Q: What does r²SCAN give for La5RuIr2 in Cm?
A: The plasma frequency is 2.48 eV, the rms band velocity at the Fermi level is 4.00 ×10⁵ m/s, the resistivity–mean free path product (ρλ) is 33.6 ×10⁻¹⁶ Ω m², the minimum plasma energy ħω_p is 2.09 eV, the largest principal plasma frequency is 2.71 eV and the ρ × λ (best axis) is 29.2 ×10⁻¹⁶ Ω m².

Q: What does r²SCAN give for Pd2Pt8Sb in C2/m, no. 12?
A: The plasma frequency is 3.25 eV, the rms band velocity at the Fermi level is 2.25 ×10⁵ m/s, the resistivity–mean free path product (ρλ) is 12.3 ×10⁻¹⁶ Ω m², the minimum plasma energy ħω_p is 3.13 eV, the largest principal plasma frequency is 3.31 eV and the ρ × λ (best axis) is 11.6 ×10⁻¹⁶ Ω m².

Q: What does r²SCAN give for MoNiGe in Pnma, no. 62?
A: The plasma frequency is 1.87 eV, the rms band velocity at the Fermi level is 2.04 ×10⁵ m/s, the resistivity–mean free path product (ρλ) is 31.5 ×10⁻¹⁶ Ω m², the minimum plasma energy ħω_p is 1.50 eV, the largest principal plasma frequency is 2.15 eV and the ρ × λ (best axis) is 23.8 ×10⁻¹⁶ Ω m².

Task: estimate the r²SCAN result for Ba2Mg3In4 in Cmce, no. 64.
Answer: plasma frequency 3.29 eV, rms band velocity at the Fermi level 4.85 ×10⁵ m/s, resistivity–mean free path product (ρλ) 23.7 ×10⁻¹⁶ Ω m², minimum plasma energy ħω_p 2.72 eV, largest principal plasma frequency 3.95 eV and ρ × λ (best axis) 18.1 ×10⁻¹⁶ Ω m²

Q: What does r²SCAN give for HfTa5Mn4 in P4/mmm?
A: The plasma frequency is 3.79 eV, the rms band velocity at the Fermi level is 4.05 ×10⁵ m/s, the resistivity–mean free path product (ρλ) is 15.1 ×10⁻¹⁶ Ω m², the minimum plasma energy ħω_p is 3.05 eV, the largest principal plasma frequency is 4.11 eV and the ρ × λ (best axis) is 12.6 ×10⁻¹⁶ Ω m².

Q: What does r²SCAN give for La2Pd3Ag in Pnma, no. 62?
A: The plasma frequency is 2.36 eV, the rms band velocity at the Fermi level is 2.92 ×10⁵ m/s, the resistivity–mean free path product (ρλ) is 28.4 ×10⁻¹⁶ Ω m², the minimum plasma energy ħω_p is 1.85 eV, the largest principal plasma frequency is 2.73 eV and the ρ × λ (best axis) is 24.3 ×10⁻¹⁶ Ω m².

Task: estimate the r2SCAN+U result for Co2O(PO4) in I41/amd, no. 141.
Answer: plasma frequency 0.93 eV, rms band velocity at the Fermi level 1.95 ×10⁵ m/s, resistivity–mean free path product (ρλ) 117 ×10⁻¹⁶ Ω m², minimum plasma energy ħω_p 0.85 eV, largest principal plasma frequency 1.08 eV and ρ × λ (best axis) 99.1 ×10⁻¹⁶ Ω m²

Q: What does r²SCAN give for Ca2AgGa in Amm2?
A: The plasma frequency is 4.10 eV, the rms band velocity at the Fermi level is 4.51 ×10⁵ m/s, the resistivity–mean free path product (ρλ) is 14.9 ×10⁻¹⁶ Ω m², the minimum plasma energy ħω_p is 3.37 eV, the largest principal plasma frequency is 4.52 eV and the ρ × λ (best axis) is 12.4 ×10⁻¹⁶ Ω m².

Task: estimate the r²SCAN result for PuIr2 in Fd-3m.
Answer: plasma frequency 1.74 eV, rms band velocity at the Fermi level 1.40 ×10⁵ m/s and resistivity–mean free path product (ρλ) 25.9 ×10⁻¹⁶ Ω m²

Q: What does r²SCAN give for Ti2Ni2Pt2ZnAl in P-4m2, no. 115?
A: The plasma frequency is 4.04 eV, the rms band velocity at the Fermi level is 3.53 ×10⁵ m/s, the resistivity–mean free path product (ρλ) is 10.8 ×10⁻¹⁶ Ω m², the minimum plasma energy ħω_p is 4.04 eV, the largest principal plasma frequency is 4.05 eV and the ρ × λ (best axis) is 10.7 ×10⁻¹⁶ Ω m².

Task: estimate the r²SCAN result for Ti4Ru3Ir in Pmmm, no. 47.
Answer: plasma frequency 4.10 eV, rms band velocity at the Fermi level 5.19 ×10⁵ m/s, resistivity–mean free path product (ρλ) 15.6 ×10⁻¹⁶ Ω m², minimum plasma energy ħω_p 3.49 eV, largest principal plasma frequency 4.62 eV and ρ × λ (best axis) 11.6 ×10⁻¹⁶ Ω m²

Task: estimate the r²SCAN result for V6CoAu in Pm-3.
Answer: plasma frequency 2.45 eV, rms band velocity at the Fermi level 1.65 ×10⁵ m/s, resistivity–mean free path product (ρλ) 15.3 ×10⁻¹⁶ Ω m² and current spin polarisation P -1 %

Task: estimate the r²SCAN result for ReGe2 in C2/m.
Answer: plasma frequency 1.81 eV, rms band velocity at the Fermi level 2.34 ×10⁵ m/s, resistivity–mean free path product (ρλ) 38.7 ×10⁻¹⁶ Ω m², minimum plasma energy ħω_p 1.33 eV, largest principal plasma frequency 2.44 eV and ρ × λ (best axis) 24.3 ×10⁻¹⁶ Ω m²

Q: What does r²SCAN give for NiPd4Au2 in Cmmm, no. 65?
A: The plasma frequency is 5.75 eV, the rms band velocity at the Fermi level is 5.77 ×10⁵ m/s, the resistivity–mean free path product (ρλ) is 9.87 ×10⁻¹⁶ Ω m², the minimum plasma energy ħω_p is 4.74 eV, the largest principal plasma frequency is 6.21 eV and the ρ × λ (best axis) is 8.14 ×10⁻¹⁶ Ω m².

Q: What does r2SCAN+rVV10 give for La2PdAs in Cmcm, no. 63?
A: The plasma frequency is 3.01 eV, the rms band velocity at the Fermi level is 3.72 ×10⁵ m/s, the resistivity–mean free path product (ρλ) is 22.6 ×10⁻¹⁶ Ω m², the minimum plasma energy ħω_p is 1.21 eV, the largest principal plasma frequency is 3.79 eV and the ρ × λ (best axis) is 15.7 ×10⁻¹⁶ Ω m².

Q: What does r²SCAN give for Y3PtGa3Si2 in P-62m, no. 189?
A: The plasma frequency is 3.47 eV, the rms band velocity at the Fermi level is 4.72 ×10⁵ m/s, the resistivity–mean free path product (ρλ) is 20.8 ×10⁻¹⁶ Ω m², the minimum plasma energy ħω_p is 3.21 eV, the largest principal plasma frequency is 3.59 eV and the ρ × λ (best axis) is 20.0 ×10⁻¹⁶ Ω m².

Q: What does r²SCAN give for IrPt2Cu in Cmmm, no. 65?
A: The plasma frequency is 7.41 eV, the rms band velocity at the Fermi level is 6.58 ×10⁵ m/s, the resistivity–mean free path product (ρλ) is 6.24 ×10⁻¹⁶ Ω m², the minimum plasma energy ħω_p is 6.83 eV, the largest principal plasma frequency is 8.25 eV and the ρ × λ (best axis) is 5.29 ×10⁻¹⁶ Ω m².

Task: estimate the r²SCAN result for SrPd4Ga6 in P-6m2.
Answer: plasma frequency 5.12 eV, rms band velocity at the Fermi level 7.82 ×10⁵ m/s, resistivity–mean free path product (ρλ) 15.4 ×10⁻¹⁶ Ω m², minimum plasma energy ħω_p 4.01 eV, largest principal plasma frequency 6.83 eV and ρ × λ (best axis) 9.40 ×10⁻¹⁶ Ω m²

Task: estimate the r²SCAN result for Sc2RhAu in P4/mmm.
Answer: plasma frequency 6.05 eV, rms band velocity at the Fermi level 6.58 ×10⁵ m/s, resistivity–mean free path product (ρλ) 9.33 ×10⁻¹⁶ Ω m², minimum plasma energy ħω_p 5.69 eV, largest principal plasma frequency 6.71 eV and ρ × λ (best axis) 8.10 ×10⁻¹⁶ Ω m²

Q: What does r²SCAN give for Ca8Pt2Ge in Cm, no. 8?
A: The plasma frequency is 2.00 eV, the rms band velocity at the Fermi level is 3.15 ×10⁵ m/s, the resistivity–mean free path product (ρλ) is 41.2 ×10⁻¹⁶ Ω m², the minimum plasma energy ħω_p is 1.12 eV, the largest principal plasma frequency is 2.60 eV and the ρ × λ (best axis) is 25.4 ×10⁻¹⁶ Ω m².

Q: What does r²SCAN give for ScPt7Ge2 in I4/mmm?
A: The plasma frequency is 3.98 eV, the rms band velocity at the Fermi level is 6.11 ×10⁵ m/s, the resistivity–mean free path product (ρλ) is 20.9 ×10⁻¹⁶ Ω m², the minimum plasma energy ħω_p is 3.31 eV, the largest principal plasma frequency is 4.28 eV and the ρ × λ (best axis) is 18.2 ×10⁻¹⁶ Ω m².

Task: estimate the r²SCAN result for BaPd2As2 in P21/m, no. 11.
Answer: plasma frequency 4.03 eV, rms band velocity at the Fermi level 4.91 ×10⁵ m/s, resistivity–mean free path product (ρλ) 16.7 ×10⁻¹⁶ Ω m², minimum plasma energy ħω_p 1.48 eV, largest principal plasma frequency 4.82 eV and ρ × λ (best axis) 11.7 ×10⁻¹⁶ Ω m²

Q: What does r²SCAN give for BaMgAl in C2/m, no. 12?
A: The plasma frequency is 2.68 eV, the rms band velocity at the Fermi level is 3.81 ×10⁵ m/s, the resistivity–mean free path product (ρλ) is 28.4 ×10⁻¹⁶ Ω m², the minimum plasma energy ħω_p is 1.91 eV, the largest principal plasma frequency is 3.16 eV and the ρ × λ (best axis) is 20.7 ×10⁻¹⁶ Ω m².

Q: What does r²SCAN give for Ni2Sb3 in R-3c, no. 167?
A: The plasma frequency is 3.70 eV, the rms band velocity at the Fermi level is 4.58 ×10⁵ m/s, the resistivity–mean free path product (ρλ) is 17.5 ×10⁻¹⁶ Ω m², the minimum plasma energy ħω_p is 3.59 eV, the largest principal plasma frequency is 3.89 eV and the ρ × λ (best axis) is 16.7 ×10⁻¹⁶ Ω m².